{"formula": "Zn6Ag6Sr", "sg": "C2/m", "xc": "SOGGA", "DOS near E_F (about ±0.4 eV) [states/eV per atom]": 0.328}
{"formula": "Pd2Sn", "sg": "P-62m", "case": "Pb substituting for Sn (11-fold site), 11.1% Pb", "xc": "HSE06 hybrid DFT", "remark": "doubtful", "DOS near E_F (about ±0.4 eV) [states/eV per atom]": 0.239}
{"formula": "Ru4Co5Ir3", "sg": "C2", "xc": "TM", "DOS near E_F (about ±0.4 eV) [states/eV per atom]": 1.248}
{"formula": "AlZn3", "sg": "P4/mmm", "case": "Zn_Al^{×}, 32-atom supercell", "xc": "BLYP", "DOS near E_F (about ±0.4 eV) [states/eV per atom]": 0.296}
{"formula": "PtB", "sg": "R-3m", "case": "Cu_Pt, on 1 of 14 sublattice sites", "xc": "GGA-PBEsol", "DOS near E_F (about ±0.4 eV) [states/eV per atom]": 0.183}
{"formula": "RhMoZrHf", "sg": "P4mm", "case": "Pd_Rh, on 1 of 8 sublattice sites", "xc": "HSE06 hybrid DFT", "DOS near E_F (about ±0.4 eV) [states/eV per atom]": 0.602}
{"formula": "Cd2Al10Ag3Au9Sr6", "sg": "P2", "case": "dopants far apart", "xc": "BEEF-vdW", "DOS near E_F (about ±0.4 eV) [states/eV per atom]": 0.474}
{"formula": "TiCoAl", "sg": "I4mm", "case": "Nb substituting for Ti, 1 in 9", "xc": "TM", "DOS near E_F (about ±0.4 eV) [states/eV per atom]": 0.927}
{"formula": "Pd2Ge", "sg": "P31m", "case": "In_Ge (site 1 of 2), on 1 of 9 sublattice sites", "xc": "rev-vdW-DF2", "DOS near E_F (about ±0.4 eV) [states/eV per atom]": 0.284}
{"formula": "GaNi8Y3", "sg": "Cm", "case": "Ga_Y^{×} (next to 1 Ga, 12 Ni and 3 Y), 36-atom supercell", "xc": "GGA-PBEsol", "remark": "doubtful: it relaxed to a cell whose proportions differ from the given one's by over 8%", "DOS near E_F (about ±0.4 eV) [states/eV per atom]": 0.793}
{"formula": "ZnVHf2", "sg": "P4/mmm", "case": "Zn_Hf^{×}, 32-atom supercell", "xc": "GGA-PBEsol", "remark": "doubtful", "DOS near E_F (about ±0.4 eV) [states/eV per atom]": 1.139, "DOS spin polarization near E_F [%]": -1.10, "total magnetic moment per cell [Bohr magnetons]": 0.692, "maximum atom-resolved spin moment [Bohr magnetons]": 0.826}
{"formula": "6R-TaSe2", "sg": "R3m", "xc": "mBEEF", "DOS near E_F (about ±0.4 eV) [states/eV per atom]": 0.538}
{"formula": "Pd2Co2Ti3As4", "sg": "Pm", "case": "Pt_Pd (10-fold site), on 1 of 6 sublattice sites", "xc": "GGA-PBEsol", "DOS near E_F (about ±0.4 eV) [states/eV per atom]": 0.671}
{"formula": "ZnAgSr2", "sg": "Pm", "xc": "vdW-DF2", "DOS near E_F (about ±0.4 eV) [states/eV per atom]": 0.699}
{"formula": "L12 Ru3Nb", "sg": "Pm-3m", "case": "Cd_Ru, on 1 of 24 sublattice sites", "xc": "HSE06 hybrid DFT", "DOS near E_F (about ±0.4 eV) [states/eV per atom]": 0.785}
{"formula": "Y8GeP3Te4", "sg": "R-3m", "xc": "GGA-PBEsol", "DOS near E_F (about ±0.4 eV) [states/eV per atom]": 0.317}
{"formula": "Cu2Ti", "sg": "Fd-3m", "xc": "optB86b-vdW", "DOS near E_F (about ±0.4 eV) [states/eV per atom]": 1.109, "DOS spin polarization near E_F [%]": 33.10, "maximum atom-resolved spin moment [Bohr magnetons]": 1.136}
{"formula": "Hf8C3N4", "sg": "C2/m", "case": "B substituting for C (site 1 of 2), 1 in 6", "xc": "HSE06 hybrid DFT", "DOS near E_F (about ±0.4 eV) [states/eV per atom]": 0.172}
{"formula": "TaSiTe", "sg": "P4/nmm", "case": "Si_Ta^{×}, 24-atom supercell", "xc": "DFT-LDA", "DOS near E_F (about ±0.4 eV) [states/eV per atom]": 0.406}
{"formula": "TaZrBa2O6", "sg": "Fm-3m", "xc": "AM05", "DOS near E_F (about ±0.4 eV) [states/eV per atom]": 0.190}
{"formula": "VMo3Se7Te", "sg": "Cm", "xc": "DFT-LDA", "DOS near E_F (about ±0.4 eV) [states/eV per atom]": 0.446}
{"formula": "Pd7SnP2", "sg": "Fmmm", "case": "Zn substituting for Pd (12-fold site), 1 in 21", "xc": "optPBE-vdW", "DOS near E_F (about ±0.4 eV) [states/eV per atom]": 0.507}
{"formula": "Co3IrSi2", "sg": "Pmc21", "case": "Ir_Co^{×} (next to 4 Si), 24-atom supercell", "xc": "r2SCAN+rVV10", "DOS near E_F (about ±0.4 eV) [states/eV per atom]": 0.570, "DOS spin polarization near E_F [%]": -34.51, "total magnetic moment per cell [Bohr magnetons]": 10.07, "maximum atom-resolved spin moment [Bohr magnetons]": 1.474}
{"formula": "PtRh2MgB", "sg": "P4/mmm", "case": "Ga_B, on 1 of 8 sublattice sites", "xc": "vdW-DF3-opt2", "DOS near E_F (about ±0.4 eV) [states/eV per atom]": 0.662}